Computed values

| Formula | Symmetry | System | Theory | Remark | Result |
|---|---|---|---|---|---|
| bixbyite In2O3 | - | complex formed by C replacing O and a H interstitial defect (C_{O}–H_{i}), charge -1, C1 symmetry, atom: the defect's H, with 1 C as neighbours | r²SCAN | - | highest local vibrational mode (LVM) frequency with only this atom allowed to move 2933 1/cm; single-atom vibrational frequency along the axis of intermediate stiffness with all other atoms frozen 911 1/cm; single-atom vibrational frequency in the softest direction with all other atoms frozen 635 1/cm |
| solid Si5H8Cl4 (SMILES Cl[SiH2][Si]([SiH2]Cl)([SiH2]Cl)[SiH2]Cl) | - | molecular solid, I-4, 1 f.u. per primitive cell | r²SCAN+rVV10//rev-vdW-DF2 | the same calculation in rev-vdW-DF2 missed its lab check on differences between like compounds | sublimation energy excluding zero-point and thermal contributions 115.6 kJ mol⁻¹; molar sublimation enthalpy Δ_subH_m(298 K) 109.3 kJ mol⁻¹ |
| one Mg atom on free-standing graphene with a single C vacancy | - | - | RPBE on r²SCAN+rVV10 geometries | not checked against measurements | permeation barrier across the sheet, referenced to the landing site 2.70 eV |
| formation of [ZrF2(H2O)6]²⁺ from [ZrF(OH)(H2O)6]²⁺ and HF in aqueous solution with release of H2O | - | - | DLPNO-CCSD(T)/CBS//B3LYP-D4 plus ωB97M-V/SMD solvation with no outer waters | not checked against measurements, and ωB97M-V/SMD's mean absolute error on binding constants is 8.1 log units | log_10 K (25 °C) 9.1 |
| 2×1 reconstruction of the clean Si(001) surface | - | reaction SiH2Cl2(g) → SiH2Cl* + Cl* (dissociative adsorption; the two halves go to the two atoms of one dimer) at whichever two nearby dimer atoms give the lowest path (bare Si and bare Si), lateral cell area of 2.36 nm² | transition-state theory on r²SCAN+rVV10 | this method missed its lab check on barriers | log10 of the rate coefficient in s⁻¹ for crossing the barrier out of the adsorbed state at 800 °C 11.7; log10 of the rate coefficient in s⁻¹ for crossing the barrier out of the adsorbed state at 1000 °C 11.7 |
| OH-terminated amorphous Al2O3 (7.2 OH nm⁻²) | - | reaction C2H3O2* + H2 → AcOH + H* at a full inhibitor layer of acetic acid (bound by AcOH + OH* → C2H3O2* + H2O; 5.4 per nm²), slab cell with a surface area of 1.11 nm² | optB88-vdW//r²SCAN+rVV10 | r2SCAN+rVV10 missed its lab check on layers' densities and losses; one patch of a glass that a learned potential made; the reference surface relaxed to a lower form; the slab has a lower form | surface reaction barrier starting from the adsorbed state 1.43 eV; apparent barrier (transition state vs. separated reactants) 1.31 eV; reaction energy to the adsorbed products, relative to the separated reactants 1.25 eV; reaction energy from the separated reactants to the separated products 1.91 eV; desorption energy of the gaseous by-product 0.66 eV |
| aqueous ZrF3-OZr(OH)3 + H2O2 reaction (Zr–O cleaved, etchant O–O bond preserved, ZrO2 cluster model) | - | 3 additional explicit waters, etchant concentration 1 mol/L, via initial coordination of the entering group to the metal | ωB97M-V/C-PCM//B3LYP-D4 | this method missed its lab check; includes the metal's uptake of water; the metal may hold too few waters; forms with a further bridge, which can be much lower, were left out | Gibbs energy ΔG of the 2-fold H-transfer transition state TS4 referenced to the separate reactants at 25 °C -82.5 kJ mol⁻¹; Gibbs energy of the fourth intermediate relative to the separated reactants (with the bond whole and a new group other than water on the metal, 25 °C) -80.9 kJ/mol; Gibbs free energy of the fifth transition state (Zr–O bond cleavage) relative to the separated reactants at 25 °C -80.3 kJ mol⁻¹; ΔG of the product complex vs. separated reactants (25 °C) -126.6 kJ mol⁻¹ |
| ZrO2:(Mg,Nb) in the polar Pca2₁ phase, on 3.12% and 6.25% of cation sites respectively | - | fully relaxed, single Zr29Nb2MgO64 SQS | r²SCAN+rVV10 | - | effective coordination number of O 3.4; mean bond length of oxygen atoms 2.135 Å |
| electron-induced loss of a singly charged fluorine cation from gas-phase MoOFCl leaving neutral MoOCl and 2 free electrons | - | - | r²SCAN-D4//ωB97X-D3(BJ) | not checked against measurements | thermochemical onset at 0 K 23.20 eV |
| gas-phase reaction ZnH(OEt) → Zn + EtOH | - | - | transition-state theory on ωB97M-V//PBE0-D3(BJ) | not checked against measurements | log10 of the HPL rate constant k∞ in s⁻¹ at 200 °C -16.4; log10 of the HPL rate constant k∞ in s⁻¹ at 300 °C -11.1; log10 of the HPL rate constant k∞ in s⁻¹ at 400 °C -7.4 |
| bare GaN(11-20) | - | reaction GaCl(g) → GaCl* (adsorption of a growth species), lateral cell area of 1.14 nm² | HSE06-D3(BJ)//r²SCAN+rVV10 | not checked against measurements | adsorption energy E_ad (more negative means stronger binding) -2.14 eV |
| gaseous BMe2I | - | name: iododimethylborane | binary-encounter-Bethe (BEB) theory on Hartree-Fock orbitals with an ωB97M-V threshold | not checked against measurements | peak value of the total electron ionisation cross-section Q_ion 12.9 Å²; electron energy at the ionization cross section maximum 64 eV |
| gas-phase negative ion formation via e⁻ + AlFCl2 → AlFCl + Cl⁻ | - | - | B2GP-PLYP-D3(BJ)//ωB97X-D3(BJ) | not checked against measurements | thermochemical onset at 0 K 1.39 eV |
| a free-standing (111) film of 5 cation layers cut from cubic (Fm-3m) ZrO2 | - | bare, held to its symmetry | r²SCAN+rVV10 | not checked against measurements; keeps its phase only while its symmetry is held | in-plane surface stress τ in the direction of the 7.18 Å cell vector (positive in tension) 5.40 N/m; transverse surface stress (90° to the 7.18 Å cell axis, tensile > 0) 5.40 N/m; unsigned shear surface stress along the cell's 7.18 Å side 0.00 N/m |
| AuAl | P21/m, #11 | - | r²SCAN with spin–orbit coupling | not checked against measurements | Sharvin conductance per unit area through the (111) plane 0.530 ×10¹⁵ S/m²; average Sharvin conductance per unit area over all plane orientations 0.539 ×10¹⁵ S/m² |
| the reaction CHCHCHCHCHC* → CHCHCHCHC* + CH* on Al-terminated γ-TiAl(110) | - | - | r²SCAN+rVV10//rev-vdW-DF2 | the same calculation in rev-vdW-DF2 missed its lab check; the slab's lower magnetic state isn't used | activation energy (E_a) relative to the adsorbed reactant state 0.64 eV |